Computed values

According to LAK + Landauer transport, S at the Σ3 (112)[1-10] symmetric tilt grain boundary (coherent twin) in bcc W (substituting for W, 2.71 solute atoms per nm²) (remark: the same calculation in r2SCAN missed its lab check on pure metals' clean boundaries; may not be converged) has an additional specific resistance due to the solute of 0.37 fΩ m², a specific resistance of 1.47 fΩ m², a R̄ of 51.8 % and an area-normalised Landauer conductance, G/A of 0.3523 ×10¹⁵ S/m².

At the r2SCAN + Landauer transport level, the Mn-containing Σ = 17 (530)[001] symmetrical tilt boundary in BCC Mo (substituting for Mo, 1.15 solute atoms per nm²) (remark: this method missed its lab check on pure metals' clean boundaries; what a magnetic solute adds depends strongly on the functional; the functionals differ on the solute's moment; may not be converged) shows an additional specific resistance due to the solute of -0.047 fΩ m², a specific resistance of 0.813 fΩ m², a R̄ of 49.3 % and an area-normalised Landauer conductance, G/A of 0.6067 ×10¹⁵ S/m².

At the r2SCAN + Landauer transport level, N at the Σ19 (331) symmetric tilt grain boundary about [1-10] in fcc Cu (interstitial, 0.9 solute atoms per nm²) (remark: this method missed its lab check on pure metals' clean boundaries; may not be converged) shows an additional specific resistance due to the solute of 0.106 fΩ m², a specific resistance of 0.361 fΩ m², a R̄ of 29.4 % and an area-normalised Landauer conductance, G/A of 0.8160 ×10¹⁵ S/m².

According to r2SCAN + Landauer transport, Sn solute at the fcc Ir Σ3 (112)[1-10] STGB (substituting for Ir, 5.52 solute atoms per nm²) (remark: this method missed its lab check on pure metals' clean boundaries; may not be converged) has an additional specific resistance due to the solute of 0.28 fΩ m², a specific resistance of 0.855 fΩ m², a R̄ of 63.1 % and an area-normalised Landauer conductance, G/A of 0.7379 ×10¹⁵ S/m².